DFT results

MgMnRhPt (F-43m) / MACE-MPA-0 (machine-learned potential) / bulk modulus B0: 155 GPa
Rb2NbI6 (Fm-3m) / BEEF-vdW / bulk modulus B0: 9 GPa